| Formula | Space group | System | Theory | Remark | Result | measured |
|---|---|---|---|---|---|---|
| Al2AsN | P4/mmm, tetragonal | - | PET-OMAD-S (machine-learned potential) | - | mixing energy relative to AlN and AlAs in the Fm-3m structure 825.1 meV/atom | - |
| Bi3SbSeTe5 | Cm, monoclinic | two-dimensional structure, N = 3 layers | LDA | doubtful | conduction band minimum below the vacuum level 4.65 eV | - |
| HfNi2Si2(100) | I4/mmm, tetragonal | slab thickness = 9.3 Å | WC | - | E_vac − E_F 4.50 eV | - |
| Zr3C2(0001) | R-3c, rhombohedral | slab thickness = 5.4 Å | PBE | - | E_vac − E_F 4.09 eV | - |
| AgReO4 | I41/a | (001) surface, 5.7 Å film | PBEsol | - | E_surf 0.21 J/m^2 | - |
| hcp nickel(11-20) | P63/mmc, hexagonal | slab thickness = 7.5 Å | PBEsol | - | theoretical E_g 0.00 eV | bulk Ni (Fm-3m): band gap = 0 eV (a metal, no gap) |
| Mn2SSe | R-3m | Sb substituting for Se, 1 in 7 | PBEsol | - | unit-cell edge length a 3.636 angstrom; lattice parameter c 17.85 angstrom; doped-site bond distance d_avg, averaged over the 6 nearest neighbours 2.769 angstrom; ΔV_atom/V_atom -0.547 % | - |
| GaAl2P3(11-20) | P3m1, trigonal | slab thickness = 7.7 Å | HSE06@PBE | - | theoretical E_g 2.03 eV | - |
| Hf5CN4 | I4/m, tetragonal | - | PBE | - | frequency of the lowest Γ-point optical mode (negative values denote imaginary frequencies) 120.0 cm^-1 | - |
| Mg2AsCl(11-20) | R3m, rhombohedral | slab thickness = 10.9 Å | LDA | - | conduction band minimum below the vacuum level 4.07 eV | - |
| bismuth oxysulphide | I4/mmm, tetragonal | neutral V_Bi center, 25-atom supercell | PBEsol | doubtful: the moment doesn't fit the electron count, so bands are partly filled on this k-mesh | net μ_spin per cell 0.564 μB; maximum atom-resolved spin moment 0.061 μB | - |
| TaNbO5 | Pmc21, orthorhombic | - | r2SCAN | - | B_0 23 GPa | - |